First-principles data

Pd2Si (P-62m, no. 189), zirconium diffusion via vacancies, on Pd's site, paired with a vacancy of Pd by DFT (r2SCAN) (remark: this method missed its lab check; the whole cell distorts, so it may depend on the cell's size) -> activation energy of diffusion at a fixed vacancy concentration 1.27 eV
amorphous In-Ga-Zn oxide (In:Ga:Zn = 1:3:2), O atom (neighbours Ga at 1.93 Å (which has 4 O), Zn at 2.02 Å (4 O), Zn at 2.02 Å (4 O), In at 2.11 Å (4 O); 3.98 Å from the defect) at an O vacancy (charge 0; the missing O was bonded to 1 In, 2 Ga and 1 Zn; nearest metals In at 1.6 Å, Ga at 2.0 Å, Zn at 2.1 Å, Ga at 2.2 Å and Zn at 3.6 Å) by r2SCAN with half a core hole (remark: such values missed their lab check; a learned potential made the glass) -> shift of the onset of the O K-edge absorption (relative to the same atom without the defect) 0.25 eV, shift of the centroid of the O K-edge absorption (relative to the same atom without the defect) -0.08 eV
baddeleyite-type HfO2, carbon–sulfur complex (C_{O}–S_{O}), charge -1, spin 1/2, on the O site with 4 Hf at a mean 2.20 Å and the O site with 3 Hf at a mean 2.08 Å, about C1 symmetry, nucleus: Hf with 6 O at 2.09 to 2.21 Å and 1 S at 2.42 Å, 4.55 Å from the atom with the most spin by PBEsol on HSE06 geometries (remark: this charge is never the stable one; the isotropic part lacks core polarization) -> isotropic ¹⁷⁷Hf hyperfine coupling a 74.8 MHz, axial ¹⁷⁷Hf hyperfine coupling b (A∥ = a + 2b) 5.95 MHz
(0001)-oriented β-Si3N4 with a mixed surface termination of F (6.0 per nm²) and NH (6.0 per nm²), ligand transfer F* + Hacac → acac* + HF, which hands acac to a top Si atom (originally bonded to 3 N and 1 F), 1.50 nm² cell by ωB97M-V//r2SCAN+rVV10 with a CCSD(T) cluster correction (remark: r2SCAN+rVV10 missed its lab check on barriers) -> activation barrier (from the adsorbed state) 2.21 eV, transition-state energy (relative to the separated reactants) 1.63 eV, reverse barrier (from the adsorbed products) 1.40 eV, overall barrier (largest rise from any state to a later one, desorption included) 2.21 eV
the reaction Ni(dmap)2* → Ni(CH3N(CH3)CH2C(CH3)O)(dmap)* + H* on Al/Ni-terminated NiAl(110) precovered with 2.4 CH3 per nm², 1.64 nm² cell, dmap: 1-dimethylamino-2-propoxide by optB88-vdW//rev-vdW-DF2 (remark: the same calculation in rev-vdW-DF2 missed its lab check on clean surfaces' barriers) -> activation barrier from the adsorbed reactant 1.43 eV, energy of the transition state less that on the clean surface, both relative to the gas 0.18 eV
(110) CuCl surface, reaction Cu* + Cl* + HNMe2(g) → Cu vacancy + Cu(NMe2)(g) + HCl(g) at a top Cu atom (originally bonded to 3 Cl), 1.60 nm² cell by ωB97M-V//r2SCAN+rVV10 (remark: r2SCAN+rVV10 missed its lab check on which materials etch; the whole slab distorted, so it may not be the real surface) -> overall reaction energy per atom removed 4.42 eV
interstitial H near the interface of HfO2 on Ge(001), 7.0 Å into the Ge from interface 1, the upper (001) face of Ge against HfO2, bonded to 2 Ge at charge +1, bonded to 1 Ge at charge -1 by HISS (remark: one site in one model; the same calculation in HSE06 missed its lab check) -> transition level above valence band of Ge (+1/-1) 0.58 eV
Sn 4-mer on monolayer hexagonal BN, lowest heaped or upright form by r2SCAN+rVV10 -> shortest Sn-Sn distance within the cluster 2.82 Å, shortest distance to a surface B atom 3.69 Å, net Bader charge on the cluster 0.05 e, net Hirshfeld spin moment on the cluster 0.0 μB, adhesion energy against the free cluster frozen in this shape (positive if bound) 0.36 eV
the aqueous conversion of [WO2(H2SiO4)(H3SiO4)(OH)(H2O)]²⁻ (distorted octahedral, singlet, ligand bound by 2 O, protonated at O ×5) to [WO2(H2SiO4)(H3SiO4)(OH)]²⁻ (octahedral, singlet, ligand bound by 3 O, protonated at O ×5), balanced by liquid water; ligand, in any protonation state: silicate by ωB97M-V/SMD//B3LYP-D4 with no outer waters (remark: not checked against measurements) -> standard Gibbs energy change at 25 °C -6.5 kJ/mol
Hf (P63/mmc, no. 194), fluorine interstitial, under 1 bar of F2, if no compound forms by PBEsol on rescaled r2SCAN geometries (remark: not checked against measurements; beyond the dilute limit, so only a formal value) -> log10 of the solubility in F atoms per host atom (100 °C) 42.4, log10 of the solubility in F atoms per host atom (400 °C) 21.7, log10 of the solubility in F atoms per host atom (800 °C) 12.2
substitutional hafnium on an tantalum site in a-TaC, mean over sites by RPBE on r2SCAN geometries (remark: not checked against measurements; a learned potential made the glass; some hops don't start from their lowest state; sites were chosen for an easy hop of the host's atom) -> binding energy to a neighbouring Ta vacancy (positive if they attract) 0.26 eV, barrier to hop into a neighbouring Ta vacancy 1.05 eV, activation energy of the vacancy hop relative to Ta's own (barrier difference less binding) -0.59 eV
Co(C2H3O2)(OH)(H2O)4⁺ (aq), octahedral, singlet, ligand bound by 1 carboxyl O; ligand, in any protonation state: acetate by B3LYP-D4/C-PCM with 12 explicit outer waters -> mean bond length from Co to the ligand's carboxyl O 1.901 Å, mean bond length from Co to hydroxide 1.875 Å, mean bond length from Co to water 1.943 Å, number of hydrogen bonds donated to the outer waters 8, number of hydrogen bonds accepted from the outer waters 4
gaseous InMe(vinyl), name: methyl(vinyl)indium by binary-encounter-Bethe (BEB) theory on G0W0 levels//ωB97X-D3(BJ) (remark: not checked against measurements) -> total electron-impact ionization cross section at 50 eV 13.1 Å², total electron-impact ionization cross section at 70 eV 13.6 Å², total electron-impact ionization cross section at 100 eV 13.1 Å², total electron-impact ionization cross section at 200 eV 10.4 Å², total electron-impact ionization cross section at 500 eV 6.19 Å², total electron-impact ionization cross section at 1000 eV 3.79 Å²
4H-polytype SiC(0001) with every topmost Si atom bearing one OH, ordered monolayer of the silanetriol C12H12O3Si (O-H* + R-Si(OH)3 → O-Si(OH)2R* + H2O, R = biphenyl-4-yl), 4.88 molecules per nm², 2 per cell by optB88-vdW on rev-vdW-DF2 geometries (remark: not checked against measurements; on the hexagonally stacked one of this polytype's two terraces; the silanes aren't cross-linked; a packing that reacted further is lower, so the layer may not last) -> reaction energy per molecule (from the uncoated surface and the gas, negative if favourable) -0.17 eV
clean Al(111), O atom (in CO; bonded to C; one of 2 alike) of the adsorbed product of the step W(CO)5* → W(CO)4* + CO* (earlier: W(CO)6 dissociates at its bond to CO), coverage 0.91 per nm² by r2SCAN+rVV10 (remark: the product may have lower forms) -> bond length O-C 1.14 Å, height above the adsorbate-free surface's top heavy atom 3.2 Å
Al3Sc (Pm-3m, no. 221), L12 structure, in uniaxial strain normal to (100), lateral lattice held by DFT (r2SCAN) -> stiffness of the softest long-wavelength acoustic wave (at 9% tensile strain) 33.0 GPa, stiffness of the softest long-wavelength acoustic wave (at 12% tensile strain) 4.0 GPa
SiO2 on the polar faces of 4H-SiC, Si dangling bond (backed by three O) with Sb in place of the Si (charge 0; 4.8 Å into the amorphous SiO2 from the interface at the Si face (0001) of 4H-SiC; nearest its centre are Sb at 0.0 Å, O at 1.9 Å and O at 1.9 Å) in a stack by PBEsol on HSE06 geometries (remark: atoms' shifts narrowly missed their lab check; one small model of the interface) -> initial-state Si 2p binding-energy shift caused by the defect (one atom 3.1 Å from the defect's centre) -0.23 eV, initial-state Si 2p binding-energy shift caused by the defect (one atom 3.3 Å from the defect's centre) -0.23 eV, initial-state O 1s binding-energy shift caused by the defect (one atom 3.4 Å from the defect's centre) 0.15 eV, initial-state O 1s binding-energy shift caused by the defect (one atom 3.5 Å from the defect's centre) 0.10 eV, initial-state O 1s binding-energy shift caused by the defect (one atom 3.6 Å from the defect's centre, the lower in value of 2 sorts there) -0.17 eV, initial-state O 1s binding-energy shift caused by the defect (one atom 3.6 Å from the defect's centre, the higher in value of 2 sorts there) -0.10 eV
OH-terminated α-Al2O3(0001) with terminal and bridging OH densities of 5.1 and 5.1 nm⁻², respectively, surface O atom (bonded to 3 Al; accepting an H bond from O; 2.4 Å below the adsorbate-free surface's top heavy atom) beside intact adsorbed acetylacetone (enol), coverage 0.73 per nm² by r2SCAN ΔSCF on r2SCAN+rVV10 geometries (remark: a bond of the surface opens) -> core-level O 1s binding energy (from the vacuum level of the adsorbate-free surface, calibrated to one measured line) 536.35 eV, core-level O 1s binding-energy shift (relative to the substrate's own line) -0.17 eV, initial-state part of the O 1s shift (relative to the substrate's own line) -0.35 eV, final-state (screening) part of the O 1s shift (relative to the substrate's own line) 0.18 eV
gas-phase protolysis YCp3 + HCOOH → Y(HCOO)Cp2 + CpH by transition-state theory with Eckart tunneling on PBE0-D3(BJ)//ωB97X-D3(BJ) (remark: the same calculation in ωB97M-V missed its lab check on rates; overstated, as the saddle lies below the reactants) -> log10 of the rate constant in cm³ molecule⁻¹ s⁻¹ (100 °C, high-pressure limit) -10.5, log10 of the rate constant in cm³ molecule⁻¹ s⁻¹ (200 °C, high-pressure limit) -11.3, log10 of the rate constant in cm³ molecule⁻¹ s⁻¹ (300 °C, high-pressure limit) -11.8, log10 of the rate constant in cm³ molecule⁻¹ s⁻¹ (400 °C, high-pressure limit) -12.1
gas-phase abstraction Rh(EtCp)(chd) + OH → Rh(cyclo[C(CHCH3)CHCHCHCH])(chd) + H2O, chd: 1,3-cyclohexadiene by PW6B95-D3(BJ)//ωB97X-D3(BJ) (remark: the same calculation in ωB97M-V missed its lab check on activation energies; a lower saddle may exist) -> activation enthalpy at 298 K (from separated reactants, doublet path) -17.4 kJ/mol
α-cristobalite SiO2(101) with 4.9 single silanols per nm², Pd atom (in a molecule with no bond to the surface; bonded to 4 O) of intact adsorbed Pd(acac)2, coverage 0.61 per nm² by PBEsol ΔSCF on r2SCAN+rVV10 geometries (remark: not checked against measurements; less sure for a transition metal in a compound) -> core-level Pd 3d5/2 binding-energy shift (relative to Pd bonded to 4 O in gaseous Pd(acac)2) 0.67 eV
step Mo(C6H6)(CO)3* → Mo(cyclo[CCHCHCHCHCH])(CO)3* + H* on Mo(110) at a NH precoverage of 9.1 × 10¹⁴ cm⁻², 1.75 nm² cell by harmonic transition-state theory on rev-vdW-DF2 (remark: this method missed its lab check on clean surfaces' barriers; the barrier may be too high, as the path starts above the reactants' lowest state; counts from the reactant's rearranged layer; the top may be too high, as its layer is in a higher form than the reactant's; may be too fast, as any rise to the separated fragments isn't counted) -> log10 of the reaction probability per collision from the gas (300 °C, if the layer doesn't block it) 0.0
earliest intermediate in F⁻ cleavage of Si–N in the nitride model cluster Si(NH2)3–NH2 (silicon nitride, aqueous), 4 further explicit waters, etchant at 1 mol/L, associative path; at this point: adduct by B3LYP-D4/C-PCM -> Si-N distance (bond to the leaving group) 1.777 Å, Si-F distance (new bond) 1.790 Å, angle between the new bond and the bond to the leaving group 88 degrees
O_i near the o-Hf0.5Zr0.5O2(100)/a-SiO2 interface, 0.4 Å into the orthorhombic Hf0.5Zr0.5O2 from interface 2, bonded to 1 Hf + 1 Si + 1 Zr at charge +2, bonded to 1 Hf + 1 Si + 1 Zr at charge -2 by hybrid DFT (HSE06) (remark: one site in one model; its rebonding leaves an atom further out short of a bond; the defect moves or rebonds away from this site; its depth differs with its charge) -> net spin moment (charge state +2) 0.00 μB, length of the O atom's shortest bond, to Si (charge state +2) 1.640 Å, intrinsic atomic orbital (IAO) charge of the O atom (charge state +2) -0.85 e
diamond-cubic Ge (Fd-3m, no. 227), sulfur–oxygen complex (S_{Ge}–O_{i}), at the measured lattice, charge +1, spin 1/2, about C1 symmetry, nucleus: Ge with 3 Ge at 2.43 to 2.45 Å, with the most spin by hybrid DFT (HSE06) -> net spin on the atom (in its Voronoi cell) 0.425 electrons, net s spin on the atom (in its PAW sphere) 0.052 electrons, net p spin on the atom (in its PAW sphere) 0.198 electrons, net d spin on the atom (in its PAW sphere) -0.001 electrons
bare rutile TiO2(110), ordered monolayer of the alcohol C12H26O (R-OH → RO* + H*, R = dodecyl, H* on a surface anion), 3.49 molecules per nm², 2 per cell by BEEF-vdW on rev-vdW-DF2 geometries (remark: this kind of calculation missed its lab check; sensitive to the slab's thickness; such changes were mostly too negative; protons moved, so the layer isn't quite the equation's product) -> change in work function on coating (the step in the vacuum level, with no band bending) -1.62 eV
cubic ZnTe, substitutional titanium impurity at the zinc site, in its lowest form at each charge by DD-r2SCAN (remark: not checked against measurements) -> transition level above valence band (+1/0) 0.68 eV, pressure coefficient of the transition level's height above the valence band (+1/0) -9 meV/GPa, pressure coefficient of the transition level's depth below the conduction band (+1/0) 115 meV/GPa
F on N's site with added H near the interface of Al2O3 on GaN(0001), 4.7 Å into the GaN from interface 1, the Ga face, (0001), of GaN against Al2O3 by HISS (remark: one site in one model; its depth differs with its charge; the same calculation in HSE06 missed its lab check) -> transition level above valence band of GaN (+3/+1) 1.78 eV
bare Ta(110), surface Ta atom (bonded to 10 Ta, and to 2 Cl of the adsorbate; 0.1 Å above the adsorbate-free surface's top heavy atom; one of 2 alike) beside reacted MoCl5 (split into Mo (on Ta) and 5 × Cl (on Ta)), coverage 0.81 per nm² by PBEsol ΔSCF on r2SCAN+rVV10 geometries (remark: its lab check passed, but had no case like this; other products may be lower) -> core-level Ta 4f7/2 binding energy (from the Fermi level, calibrated to one measured line) 22.22 eV, core-level Ta 4f7/2 binding-energy shift (relative to the substrate's own line) 0.65 eV
substitutional Si on the Se site in freestanding 1T-ZrSe2 monolayer by r2SCAN+rVV10+SOC (remark: depends on the cell's size; a carrier spreads over the cell; one charge is never the lowest in HSE06 (negative U); such values missed their lab check) -> transition level above valence band (0/-1) 0.63 eV, transition level below conduction band (0/-1) 0.06 eV, transition level relative to the vacuum level (0/-1) -5.20 eV
amorphous phase of In-Ga-Zn-O with 2:3:1 cation stoichiometry, Ga atom (with a share of the trapped electrons; neighbours O at 1.85, 1.85 and 1.94 Å; nearest metal In at 2.70 Å; 1.68 Å from the defect) at an O vacancy with one H 2.5 Å away (charge -1; as H on metal; the missing O was bonded to 2 In, 1 Ga and 1 Zn; the metals nearest to the vacant site are In at 1.6 Å, Ga at 1.7 Å, Zn at 2.3 Å, In at 2.6 Å and In at 3.5 Å) by LAK ΔSCF on r2SCAN geometries (remark: not checked against measurements; a learned potential made the glass; metals trap two of the electrons, and in HSE06 such forms are almost never as stable as charge +1; without the cell's charged background, about 0.2 eV higher per unit of positive charge) -> core-level Ga 2p binding-energy shift (relative to its element's mean in the defect-free film) -0.91 eV
Ru(0001), with a quarter layer of O in hcp hollows (2×2), band of the symmetric N-C stretch of CH3 bonded to N (one mode per cell) at the reacting site after the step SiMe3(NMe2) → SiMe3* + NMe2*, 1.0 nm² cell by r2SCAN+rVV10 (remark: not checked against measurements; the product may have lower forms) -> infrared intensity (per cell, field normal to the surface) 8.2 km/mol